r²SCAN+rVV10 predicts that polar orthorhombic (Pca21) Hf0.5Zr0.5O2 with uncompensated vacancies on 3.12% of the O sites ((111) film at +2% biaxial strain, one quasi-random Hf16Zr16O62 cell, uniform polarization reversal with oxygen crossing the cation planes, through Pbcm) has a transition-state volume per cation of 33.41 Å³ and a calculated band-gap energy (at the transition state) of 1.93 eV. DFT (PBEsol) gives diffusion of the Si vacancy along the coincidence interface of tetragonal MoSi2(110) with Ta-terminated WC-type TaN(0001) (matched at 4:9 surface cells, rotated by 0.1°, TaN strained by 2.8% and 2.5%) (remark: the same calculation in r2SCAN missed its lab check; an idealized interface) an E_segr vs the same defect in bulk MoSi2 (<0 = bound) of -1.38 eV. r2SCAN meta-GGA gives Mg on Al's site at the Sb core of the 30° Shockley partial in AlSb (aluminium antimonide) (#216) (Burgers vector 1/6⟨112⟩, line along ⟨110⟩, glide plane (111), core structure: glide set, with its core atoms paired along the line, one defect per 17.5 Å of line) a nearest-neighbor distance of Mg at the dislocation core, charge state -1 of 2.78 Å, a Löwdin Q(Mg), core site, charge state -1 of 1.36 e, a distance r from the core center, most stable site, charge state -1 of 2.1 Å and a percentage excess in Voronoi volume, in the pristine core, at its preferred site in charge state -1 of 7.0 %. r²SCAN + T-matrix and Boltzmann transport gives substitutional As on the O site in sapphire (aluminum(III) oxide) (charge state 0, 1 unpaired electron, defect density 1e20 cm⁻³, isotropic average) (remark: this method missed its lab check; leaves out scattering by the defect's spin or reorientation) a drop in κ_lat at T = 300 K of 35 % and an extra thermal resistivity at T = 300 K of 13 m K/kW. PBEsol ΔSCF on r²SCAN+rVV10 geometries gives a C atom (bonded to 3 C, and to Rh of the surface) of intact adsorbed Pt(MeCp)Me3 on bare Rh(111) (coverage 1.01 per nm²) (remark: not checked against measurements; partly dissociated, with a bond stretched by over 18%) a core-level C 1s binding-energy shift (relative to C bonded to 3 C and Pt in gaseous Pt(MeCp)Me3, after adding the adsorbate-free surface's work function) of -1.58 eV. HISS gives Na interstitial defect near the interface between SiO2 and the underlying Si3N4 (4.4 Å from interface 2 in a-Si3N4, bonded to 4 N for q = +1 and to 4 N for q = -1) (remark: one site in one model; shallow levels aren't counted) a preferred charge state for a Fermi level at the valence band top of amorphous Si3N4 of 1 e and a most stable charge state when EF lies at the CBM of a-Si3N4 of -1 e. LAK ΔSCF on r²SCAN geometries gives a hydroxyl's O at interstitial H (charge -1; with two electrons trapped on metals) in amorphous Ga-Zn-O with Ga:Zn = 1:5 (remark: a learned potential made the glass; without the cell's charged background, about 0.2 eV higher per unit of positive charge; some sites may ionize in a larger cell; most sites include a lasting rearrangement of the glass; most sites are probably less stable than at charge +1) an average O 1s binding energy shift of 30 sites with respect to the O average in the defect-free film of 1.22 eV, a shift in O 1s core-electron binding energy (ΔCEBE) from the O average of the film without defects, minimum of 30 sites of 0.53 eV, an O 1s chemical shift with respect to the average O 1s binding energy in the defect-free film, highest of 30 sites of 2.09 eV, an O 1s core-level binding energy shift relative to the O average in the defect-free film, averaged over the 5 sites bonded to 1 Ga and 1 Zn of 1.21 eV, an O 1s core-level binding energy shift relative to the O average in the defect-free film, averaged over the 3 sites bonded to 1 Ga and 2 Zn of 1.56 eV and a mean O 1s core-level binding-energy shift over the 20 sites bonded to 3 Zn (relative to the O mean in the defect-free film) of 1.23 eV. DFT (PBEsol) gives layered hexagonal GaN co-doped with 16.7 cat% Mg and 16.7 cat% Ti, held flat (film constrained in plane to the (0001) net of the wurtzite phase, equibiaxial strain -2%, alloy modeled by one Ga32Mg8Ti8N48 SQS) (remark: not checked against measurements) a lattice parameter a of 3.168 Å and a cell length c of 5.080 Å. PBEsol on HSE06 geometries gives a Sc–As defect pair (Sc_{Ga}–As_{N}) in wurtzite gallium mononitride (charge +2, spin 1, about Cs symmetry, nucleus: Ga with 3 N at 1.89 to 1.91 Å and 1 As at 2.41 Å, 2.41 Å from the atom with the most spin, mean of 2 alike) (remark: the isotropic part lacks core polarization) a gallium-69 contact hyperfine constant of -33.3 MHz and a Ga-69 dipolar hyperfine constant A_dip (A∥ = A_iso + 2A_dip) of 11.5 MHz. ωB97M-V/SMD//B3LYP-D4 predicts that the second transition state in the aqueous cleavage of the Si-Si bond of SiH(OH)2-SiH3 (a cluster model of silicon) by OH⁻ with N(CH3)4⁺ (3 further explicit waters, etchant at 1 mol/L, its parts already together, associative path; at this point: Si-Si breaks) has a Wiberg bond index of the Si–Si bond to the leaving group of 0.40, an intrinsic atomic orbital (IAO) charge on the Si center of 1.52 e and an IAO charge q(Si) of the leaving atom of -0.18 e. RPBE on rescaled rev-vdW-DF2 geometries gives N in-diffusion at Si/Ti-terminated TiSi(210) (axes b < c < a, the most weakly bound atom of an adsorbed layer of 10.3 N atoms/nm² (10 per cell), with the others left on the surface, from its most stable site up to 2.15 Å deep to that 2.15 to 4.3 Å deep) (remark: not checked against measurements; the layer reconstructs the surface, and other reconstructions may be lower) an overall activation energy (no ZPE) of 1.83 eV. RPBE//rev-vdW-DF2 predicts that the reaction AlH(N(CH3)3)* → Al(N(CH3)3)* + H* on Al/Cu-terminated η2-CuAl(001) (axes b < c < a) has a reaction barrier measured from the adsorbed reactant of 0.62 eV. rev-vdW-DF2 predicts that atomic F on the Si-terminated hexagonal MoSi2(10-11) surface (F areal density 1.4 nm⁻², minimum-energy site) has a signed vertical distance of F above the clean slab's top atoms of 1.14 Å, a shortest d(F–Si) of 1.65 Å and an AIM atomic charge q_F of -0.86 e. PBEsol on r²SCAN geometries predicts that an extra La atom in amorphous Ta50N32O18 (relaxed from the largest voids, mean over sites) (remark: the same calculation in r2SCAN missed its lab check; a learned potential made the glass; some hops end in hardly any well; the glass settled further at some sites; other atoms move most in some hops; single hops understate the barrier to diffusion) has a lowest barrier for a single hop of 2.75 eV and an E_sol at the saddle point of the easiest hop, referenced to bulk La of 0.15 eV. r²SCAN on HSE06 geometries predicts that a Te–Ga defect pair (Te_{Si}–Ga_{Si}) in elemental silicon-I (charge 0, spin 1/2, about C3v symmetry, nucleus: Si with 3 Si at 2.33 to 2.34 Å and 1 Te at 2.62 Å, with the most spin, mean of 3 alike) (remark: the cell is far too small for this state; sensitive to the k-mesh) has an integrated spin magnetization in the atom's Voronoi volume of 0.079 electrons. r²SCAN on HSE06 geometries gives a H–Be defect pair (H_{i}–Be_{Si}) in 4H-carborundum (4H polytype, charge 0, spin 1/2, on the quasi-cubic site of Si, about C1 symmetry, nucleus: Si with 4 C at 1.86 to 1.90 Å, 1.86 Å from the atom with the most spin) an integrated spin magnetization in the atom's Voronoi volume of 0.000 electrons.